Simulation summary

RPBE+D4 run on coincidence interface of NiAl(110) with two sheets of graphene, supercell with 9:20 surface unit cells, rotation angle 30°, in-plane strains in graphene of 0.8% and -1.2% (remark: not checked against measurements; an idealized interface; its dispersion energy is unsure) finished: work of cleaving inside the NiAl, leaving its interfacial layer attached = 4.36 J m-2